DFT-r2SCAN run on Sn3PdLa3Ge2 (#189) finished: Ge NQCC (absolute value) = 71.0 MHz, highest NQR transition frequency for Ge = 11.8 MHz
r²SCAN+U run on PuRb2Br4Cl2 (#12) finished: Br NQCC (absolute value) = 82.4 MHz, highest NQR transition frequency for Br = 41.5 MHz, EFG tensor eigenvalue V_zz for Cl = 5.17 ×10²¹ V/m², η_Q(Cl) = 0.36, Cl NQCC (absolute value) = 10.2 MHz, highest NQR transition frequency for Cl = 5.21 MHz
r²SCAN+rVV10 run on NpBa2RbS5 (#71) finished: Ba NQCC (absolute value) = 38.8 MHz, highest NQR transition frequency for Ba = 19.6 MHz
DFT-r2SCAN run on Ag2Sr2Ba (#127) finished: Sr NQCC (absolute value) = 26.9 MHz, highest NQR transition frequency for Sr = 4.49 MHz, EFG tensor eigenvalue V_zz for Ag = -4.72 ×10²¹ V/m², η_Q(Ag) = 0.98